Simulation summary

[r2SCAN meta-GGA] MnCo2AuN (space group P4/mmm, no. 123) (remark: doubtful: two programs disagree under PBEsol; without LO-TO splitting): ω_max(Γ) = 640 cm^-1